Simulation summary

HSE06 run on CsSrF3 (R3c), on the lattice of CsBaF3 finished: computed Eg = 7.69 eV
PBEsol run on SrAg2SiSSe3 (#1) finished: computed Eg = 0.16 eV
HSE12+SOC run on TiNbSi2 (Immm), on the lattice of TiVSi2 finished: computed Eg = 0.00 eV
optB88-vdW run on ordered LaTe0.25Se0.75At (#8) finished: computed Eg = 1.97 eV
sX-LDA run on chalcostibite copper antimony disulfide, at 4 GPa finished: computed Eg = 1.52 eV; vs experiment: CuSbS2 (Pnma): band gap 1.5 eV (direct, p-type)
vdW-DF3-opt1 run on ZnNi4AlP (#123) finished: computed Eg = 0.00 eV
HSE06 run on In4Al2P3Sb3 (#156) finished: computed Eg = 0.15 eV
HSE06 run on Ta2PtPd (#65), +1.5% biaxial strain parallel to (001) finished: computed Eg = 0.00 eV
HSE06 run on Y10PN (#10) finished: computed Eg = 0.00 eV
r2SCANh run on copper aluminum disulfide (#194), uniaxial strain ε = -1.2% along [11-20] finished: computed Eg = 2.33 eV; vs experiment: unstrained CuAlS2 (I-42d): band gap 3.6 eV (direct)
MS2 run on MgIn2SnAs4 (#121), +0.5% biaxial strain parallel to (001) finished: computed Eg = 0.47 eV
HSE06 run on NbPtAg4 (#216), at the lattice parameters of NbPtCu4 finished: computed Eg = 0.00 eV